Simulation summary

crystal  space group  system  functional  remark  result
cubic AlMo<sub>3</sub>  Pm-3n  (110)-oriented surface, outer planes as cut: Al2/Mo2/Mo2/Mo2 at depths of 0.0/0.9/1.8/2.6 Å  optB88-vdW//rev-vdW-DF2  not checked against measurements  surface energy σ (at mid-range chemical potentials) 2.35 J/m²
a free-standing (-111) film of 5 cation layers cut from monoclinic (P21/c) Hf0.5Zr0.5O2  -  Hf and Zr in alternate planes, with 2 H2O taken up on each face per 44 Å² cell  one-shot HSE06 on r²SCAN+rVV10 orbitals and geometries  the same calculation in r2SCAN+rVV10 missed its lab check  surface energy σ (mean of both faces, relative to the crystal and free H2O at 0 K) 0.22 J/m²; adsorption energy per H<sub>2</sub>O relative to the bare film (negative if favorable) -1.181 eV
orthorhombic titanium monosilicide (TiSi)  Pnma  (110)-oriented surface, outer planes as cut: Ti/Si/Si/Ti at depths of 0.0/0.4/0.7/1.1 Å, axes: 6.5 × 3.6 × 5.0 Å  optB88-vdW//rev-vdW-DF2  not checked against measurements  surface energy σ 1.91 J/m²
a free-standing (11-20) film of 6 cation layers cut from α (corundum, R-3c) Al2O3  -  indexed on a 4.8 × 4.8 × 13.0 Å cell, with 2 × (O replaced by NH) on each face per 36 Å² cell  r²SCAN on r²SCAN+rVV10 geometries  not checked against measurements  surface energy σ (mean of both faces, relative to the crystal and free NH3 and H2O at 0 K) 3.05 J/m²; energy relative to the bulk α (corundum, R-3c) phase and free NH3 and H2O at 0 K 564.4 meV per cation; energy per O-to-NH exchange on the clean film by reaction with NH<sub>3</sub> and loss of H<sub>2</sub>O (products minus reactants) 0.846 eV